DFT results

r2SCAN+rVV10 run on cubic CuTcO4 [No. 215] finished: atomic volume = 12.7 Å^3/atom
r2SCAN meta-GGA run on cubic SrRu3C [No. 221] finished: atomic volume = 14.8 Å^3/atom